Simulation summary

crystal	space group	system	method	remark	result	experimental value
wurtzite CdSe	P63mc	at 3 GPa	WC	-	hole mass (harmonic mean over directions) 0.172 m_e	CdSe (P63mc) at ambient pressure: hole mass = 0.6 m_e (density-of-states)
Rb4I3Br	Pm-3m	-	GGA-PBEsol	-	hole mass (harmonic mean over directions) 1.081 m_e; shear modulus (Hill average) 5.61 GPa; Young's modulus (Hill average) 14.49 GPa; highest zone-centre vibration of the computed cell 86.13 cm⁻¹; energy of mixing from RbI and RbBr in the Fm-3m structure 11.20 meV/atom; Poisson's ratio (Hill average) 0.292	-
CsRbH2	#123	-	PBE+D4	-	hole mass (harmonic mean over directions) 0.698 m_e; energy of mixing from CsH and RbH in the Fm-3m structure 13.56 meV/atom	-
SnSiO4	#82	uniaxial strain ε = -3.6% along [001]	r²SCAN	doubtful	hole mass (harmonic mean over directions) 4.344 m_e	-
YAlN2	#129	-	SCAN	-	hole mass (harmonic mean over directions) 0.435 m_e	-
rock salt BaTe	-	-1% (001) biaxial strain	GGA-PBEsol	-	hole mass (harmonic mean over directions) 0.347 m_e; shear modulus (Hill average) 18.61 GPa; Young's modulus (Hill average) 47.39 GPa; energy relative to the unstrained cell 2.745 meV/atom; mean in-plane stress, positive in tension -0.925 GPa	-
ScAlN2	#166	-	PW91	-	hole mass (harmonic mean over directions) 0.484 m_e	-
wurtzite ZnO	#186	under 5 GPa	GGA-PBEsol	-	hole mass (harmonic mean over directions) 0.413 m_e	ZnO (wurtzite, P63mc) at ambient pressure: hole mass = 0.59 m_e (single value)
rhombohedral Al4C3	-	under 15 GPa	GGA-PBEsol	-	hole mass (harmonic mean over directions) 0.803 m_e; shear modulus (Hill average) 126.4 GPa; Young's modulus (Hill average) 318.6 GPa; elastic constant C11 408.4 GPa; elastic constant C12 178.3 GPa	-
CdH2O2	P-3m1	-	GGA-PBE	doubtful	hole mass (harmonic mean over directions) 1.139 m_e	-
InAlPAs	Pmm2	-0.5% biaxial strain in the (001) plane	GGA-PBEsol	-	hole mass (harmonic mean over directions) 0.177 m_e; shear modulus (Hill average) 35.01 GPa; Young's modulus (Hill average) 90.28 GPa; energy relative to the unstrained cell 0.394 meV/atom; mean in-plane stress, positive in tension -0.494 GPa	-
LiF	#225	+1% (111) biaxial strain	GGA-PBEsol	doubtful	hole mass (harmonic mean over directions) 2.277 m_e	-
GaAl2P3	#119	uniaxial strain ε = -0.8% along [001]	r2SCAN+D3(BJ)	-	hole mass (harmonic mean over directions) 0.403 m_e; energy relative to the unstrained cell 0.402 meV/atom; uniaxial stress, positive in tension -0.758 GPa	-
wurtzite AlN	P63mc	-	GLLB-SC	-	hole mass (harmonic mean over directions) 0.727 m_e	-
TiNiSi	F-43m	-	WC	-	hole mass (harmonic mean over directions) 1.143 m_e	-
SrMg2Sb2	#164	lattice parameters set to CaMg2Sb2 values	r²SCAN	-	hole mass (harmonic mean over directions) 0.256 m_e	-
MgZn2S3	#119	lattice parameters set to CdZn2S3 values	revPBE	-	hole mass (harmonic mean over directions) 0.489 m_e	-
In2AlP3	I-4m2	-	MS2	-	hole mass (harmonic mean over directions) 0.255 m_e	-
NaInO2	R-3m	-0.5% uniaxial strain along [0001]	mBJ	doubtful	hole mass (harmonic mean over directions) 1.863 m_e	-
K4ZnAsP	#160	-	GGA-PBE	doubtful	hole mass (harmonic mean over directions) 2.268 m_e	-
sphalerite-type CdTe	-	under 1 GPa	PW91	-	hole mass (harmonic mean over directions) 0.154 m_e	CdTe (zincblende, F-43m) at ambient pressure: hole mass = 0.75 m_e
MgHg2S3	#119	-	GGA-PBEsol	-	hole mass (harmonic mean over directions) 0.196 m_e; shear modulus (Hill average) 16.34 GPa; Young's modulus (Hill average) 44.87 GPa; elastic constant C11 89.04 GPa; elastic constant C12 38.68 GPa	-
MgZnTe2	#115	+0.5% (001) biaxial strain	GGA-PBEsol	-	hole mass (harmonic mean over directions) 0.279 m_e; energy relative to the unstrained cell 0.210 meV/atom; mean in-plane stress, positive in tension 0.239 GPa	-
Al3P2N	Imm2	-	TPSS	-	hole mass (harmonic mean over directions) 0.520 m_e	-